PBEsol run on low-cristobalite SiO2(101) (single-silanol coverage: 4.9 nm⁻²), band of the rock of CH3 bonded to Al (mixed with the motion of the slab's own bonds; 3 modes per cell) at the reacting site after the step O-SiMe3* + AlMe3 → O-AlMe2* + SiMe4 (earlier: SiMe3(NMe2) binds at O-H and loses NMe2 as HNMe2), 1.6 nm² cell (remark: such values missed their lab check in r2SCAN+rVV10; the product may have lower forms; less sure, as it couples to atoms that were held) finished: intensity-weighted ⟨ν̃_harm⟩ = 597 cm⁻¹
harmonic transition-state theory on rev-vdW-DF2 run on the reaction HCOOH* → HCOO* + H* on Rh(211) precovered with 1.7 acac per nm², 1.78 nm² cell, acac: acetylacetonate (remark: this method missed its lab check on clean surfaces' barriers) finished: log10(k_f/s⁻¹) at 200 °C = 11.5, log10(k_f/s⁻¹) at 300 °C = 11.7, log10(k_f/s⁻¹) at 400 °C = 11.9, log10 of the reverse reaction rate per site in s⁻¹ at unit coverages and 300 °C = 3.4
PW6B95-D3(BJ)//ωB97X-D3(BJ) run on gaseous Co((CH3)3CNH)(CO)3 (remark: a ground state's spin is unsure) finished: E_S − E_T = 20.3 kJ/mol
HSE06 run on GaN, H–Li defect pair (H_{i}–Li_{Ga}), charge 0, spin 1/2, about Cs symmetry, nucleus: Ga with 4 N at 1.92 to 1.94 Å, 1.94 Å from the atom with the most spin, mean of 2 alike (remark: the isotropic part lacks core polarization) finished: gallium-69 contact hyperfine constant = -103 MHz, dipolar hyperfine coupling T(⁶⁹Ga) (A∥ = A_iso + 2T) = 1.11 MHz
HSE06 on r2SCAN+rVV10 geometries run on a bilayer of ZrSSe (Se-Zr-S from the bottom) on ZrS2 in AbC BcA stacking, sites lettered from the bottom, anions in capitals, strained to a common lattice (remark: not checked against measurements) finished: VBM at Γ relative to the vacuum level above = -6.366 eV, VBM weight on layer 1 from the bottom = 0.00 %, VBM weight on layer 2 from the bottom = 100 %, conduction band edge at M with respect to the vacuum level above the slab = -5.094 eV, projected weight of the lowest-energy conduction band state on layer 1 from the bottom = 47 %, projected weight of the lowest-energy conduction band state on layer 2 from the bottom = 53 %
TASK on r2SCAN geometries run on bulk ZnTe (F-43m) in which N substitutes for 6.25% of the Te (N_N = 1.1×10²¹ cm⁻³), periodic array of neutral dopants, at the undoped r2SCAN+rVV10 lattice, no spin-orbit coupling (remark: not checked against measurements) finished: conduction band edge shift ΔE_c on doping (lowest split level) = -0.659 eV, CB-edge spectral weight in the lowest split level = 71 %, conduction band edge shift ΔE_c on doping (second-lowest split level) = 1.042 eV, spectral weight of the second-lowest level of the split conduction band edge = 24 %
TASK on r2SCAN geometries run on InSb (F-43m) with Ge replacing 3.12% of the Sb atoms (4.5×10²⁰ cm⁻³), periodic array of neutral dopants, at the undoped r2SCAN+rVV10 lattice, no spin-orbit coupling (remark: the same calculation in HSE06 missed its lab check) finished: Burstein–Moss shift of the undoped host at the same hole concentration in the rigid-band approximation = 0.407 eV, hole optical mass from rigid-band filling of the pure host to the same carrier concentration = 0.362 m_0, bare plasma frequency ω_p of the pristine host under rigid-band p-type doping to the same carrier density = 1.31 eV
PBEsol on HSE06 geometries run on HfO2 (space group Pca21), Al on Hf's site next to Ta on Hf's site, charge +1, spin 1/2, about C1 symmetry, nucleus: O with 1 Al at 1.96 Å and 2 Hf at 2.04 to 2.17 Å, 2.4 Å from the atom with the most spin (remark: the electron may be partly the host's own) finished: isotropic ¹⁷O hyperfine constant A_iso = -21.7 MHz, anisotropic part b of the ¹⁷O hyperfine interaction (A∥ = a_iso + 2b) = -33.7 MHz, electric quadrupole interaction constant eQV_zz/h of O-17 = -2.53 MHz, Voronoi spin population of the atom = 0.216 electrons
binary-encounter-Bethe (BEB) theory on G0W0 levels//ωB97X-D3(BJ) run on gaseous Si(SiCl3)Cl, name: chloro(trichlorosilyl)silicon (remark: not checked against measurements) finished: total cross section for ionization by electron impact at 70 eV = 19.9 Å², total cross section for ionization by electron impact at 100 eV = 18.8 Å², total cross section for ionization by electron impact at 200 eV = 14.2 Å², total cross section for ionization by electron impact at 500 eV = 7.97 Å², total cross section for ionization by electron impact at 1000 eV = 4.74 Å²
transition-state theory on r2SCAN+rVV10 run on amorphous Si3N4 surface terminated with 4.3 NH2 and 4.3 NH per nm², etch step (*N)SiF3 + HF(g) + NH3(g) → *NH + NH3(g) + SiF4(g) (HF breaking the last Si-N back bond, with NH3 as the proton's relay; once the site has reacted with 2 HF), at the Si that starts bonded to F at 1.57, F at 1.58, F at 1.59 and N at 1.68 Å, whose 1.68 Å bond breaks, 1.16 nm² cell (remark: this method missed its lab check on barriers; a higher saddle may lie on the way; a lower path may exist; its edge-sharing tetrahedra may be unusually reactive; one patch of a glass that a learned potential made; one site of one small amorphous model; the reference surface relaxed to a lower form; the surface is metastable, as it has a lower form) finished: log10(k/s⁻¹) for barrier crossing from the adsorbed state at 25 °C = -26.9, log10(k/s⁻¹) for barrier crossing from the adsorbed state at 250 °C = -10.3, log10(k/s⁻¹) for barrier crossing from the adsorbed state at 600 °C = -1.4
rev-vdW-DF2 run on pristine Co(0001), ordered monolayer of the sulfonic acid C6H6O3S (R-SO3H → RSO3* + ½ H2, R = phenyl), 3.81 molecules per nm², 2 per cell (remark: this kind of calculation missed its lab check) finished: film thickness from the topmost atom of the uncoated substrate to the topmost atom of the monolayer, ignoring hydrogen = 7.1 Å
HSE06 run on O-vacancy defect near the HfO2(100) (orthorhombic)/Al2O3 (amorphous) interface, 0.1 Å into the amorphous Al2O3 from interface 2, at a site bonded to 2 Al + 2 Hf (remark: one site in one model) finished: total spin moment in charge state -1 = 1 μB, d_min(Al–Al) across the vacancy, q = -1 = 2.81 Å, largest local magnetic moment by Hirshfeld analysis, on Hf, charge state -1 = 0.39 μB
r2SCAN run on trigonal Nb2N (space group P-31m), Cl_{i} diffusion, at rest Cl takes a site of N and pushes that atom out, at the highest saddle for diffusion in three dimensions, Cl next to 5 Nb and 3 N finished: Cl Bader charge = -0.78 e, Cl Bader volume = 13.9 Å³
rev-vdW-DF2 run on dissociation of adsorbed CH3 into adsorbed CH2 and H on Ir(211) with 8.2 preadsorbed CH3 per nm², 1.09 nm² cell (remark: this method missed its lab check on clean surfaces' barriers; the layer rearranges into a higher form than its reference, and a lower one may exist; the barrier may be too high, as the path starts above the reactants' lowest state) finished: E_a of the reverse step, with the products adsorbed apart as the reference = 0.64 eV
HSE06 ΔSCF on r2SCAN geometries run on a-InGaZnO (In:Ga:Zn = 2:1:2), metal with a share of the trapped electrons at interstitial H (charge -1; with two electrons trapped on metals) (remark: not checked against measurements; a learned potential made the glass; without the cell's charged background, about 0.2 eV higher per unit of positive charge; most sites may ionize in a larger cell; most sites include a lasting rearrangement of the glass; most sites are probably less stable than at charge +1) finished: average Zn 2p binding energy shift for 13 sites occupied by Zn, with respect to the Zn average in the defect-free film = -0.22 eV, Zn 2p binding energy minus its mean value in the defect-free film (minimum over 13 Zn sites) = -0.88 eV, XPS binding-energy shift of Zn 2p from the zinc average in the defect-free film (highest value among 13 sites where the probed atom is Zn) = 0.26 eV
binary-encounter-Bethe (BEB) theory on G0W0 levels//ωB97X-D3(BJ) run on gaseous Ti(OEt), name: ethoxotitanium (remark: not checked against measurements; a ground state's spin is unsure) finished: total electron ionization (EI) cross-section maximum = 13.3 Å², E(σ_max) for electron-impact ionization = 72 eV
r2SCAN run on cubic NiSi2 (space group Fm-3m), fluorite-type structure, in tension along [110], other stresses relaxed (remark: this method missed its lab check; in r2SCAN an instability sets in before the peak) finished: ideal tensile strength (ITS, first local maximum in true stress) = 23.2 GPa, normalised ideal strength σ_id/E = 0.133
LAK on r2SCAN geometries run on amorphous gallium zinc oxide with an atomic Ga:Zn ratio of 5:1, O atom (bonded to 3 Ga at 1.80 to 2.01 Å) (the higher in coupling of 2 such), defect-free, quenched sample 6 (remark: such values missed their lab check; a learned potential made the glass) finished: ¹⁷O quadrupolar coupling constant C_Q = 5.33 MHz
HSE06 on r2SCAN geometries run on amorphous gallium zinc oxide with an atomic Ga:Zn ratio of 2:1, O atom (bonded to 3 Ga; 3.22 Å from the defect) at an O vacancy with one H 3.5 Å away (charge -1; as H on metal; the missing O was bonded to 2 Ga and 1 Zn; the metals nearest to the vacant site are Ga at 1.3 Å, Ga at 1.8 Å, Zn at 2.1 Å, Ga at 3.2 Å and Ga at 3.5 Å) (remark: such values missed their lab check; a learned potential made the glass; metals trap two of the electrons) finished: ¹⁷O quadrupolar coupling constant C_Q = 5.42 MHz
PBEsol ΔSCF on r2SCAN+rVV10 geometries run on hydroxylated wurtzite-phase ZnO(10-10) carrying 3.0 terminal and 3.0 bridging OH with 3.0 co-adsorbed H2O per nm², surface O atom (bonded to H and Zn, and to Zr of the adsorbate; donating an H bond to O; level with the adsorbate-free surface's top heavy atom; one of 2 alike) beside the adsorbed product of the step O-H* + ZrCl4 → O-ZrCl3* + HCl, coverage 0.75 per nm² (remark: its lab check passed, but had no case like this; the product may have lower forms) finished: binding energy E_b of the oxygen 1s level with respect to the vacuum level of the surface without adsorbates (calibrated to one measured line) = 535.89 eV, O 1s binding energy shift relative to the substrate peak = 0.84 eV
RPBE//r2SCAN+rVV10 run on α-Al2O3(0001) bearing 15.3 bridging OH per nm² (hydroxylated), reaction O-H* + GeBr4 → O-GeBr3* + HBr (first ligand exchange), 1.37 nm² cell (remark: r2SCAN+rVV10 missed its lab check on barriers; a lower path may exist; the saddle covers only part of the step) finished: ΔE‡ relative to the adsorbed reactants = 1.41 eV, transition-state energy relative to the separated reactants = 1.63 eV, overall energy barrier including desorption (largest rise from any state to a subsequent one) = 1.63 eV
r2SCAN run on initially adsorbate-free Al(110) slab with O added at an areal density of 2.2 nm⁻², recoil ejection of AlO from the surface, kick along the outward normal to the group AlO as a whole with ligands that it shared with its neighbours, which has 6 Al-Al, 1 Al-O and 2 O-Al bonds to the surface and whose Al lies 1.29 Å below the highest atom, 0.90 nm² cell at 0 K finished: mean length of its Al–Al bonds with the surface prior to the kick = 2.78 Å, length of the Al-O bond anchoring it to the surface prior to recoil = 1.89 Å, average O-Al bond length to the surface before the kick = 1.81 Å, d(Al-O) within the group, prior to the kick = 1.89 Å, pre-recoil total Bader charge of the fragment = -0.36 e, pre-recoil Bader charge Q_B of the Al that receives the kick = 1.41 e
harmonic transition-state theory on r2SCAN+rVV10//rev-vdW-DF2 run on elementary step Si3H8* → SiH3SiHSiH3* + H* on the Si termination of tetragonal MoSi2(112) at 6.5 nm⁻² Br precoverage, 1.24 nm² cell (remark: the same calculation in rev-vdW-DF2 missed its lab check on clean surfaces' barriers; the surface itself rearranges; the layer rearranges into a higher form than its reference, and a lower one may exist; the layer has a lower arrangement that the search missed) finished: log10 of the reverse reaction rate per site in s⁻¹ at unit coverages and 300 °C = 1.8
HSE06 run on luzonite Ga3AlAs4 (space group P-43m), Re on Al's site, an ordered alloy finished: q_max (stable charge states) = 1 e